Formula  Symmetry  Method  m_e* [m_e]
Cl3I3Rb2Sr2  Pmmm  LAK  0.41
LaNaO6Sn2  Fm-3m  DFT-LDA  0.24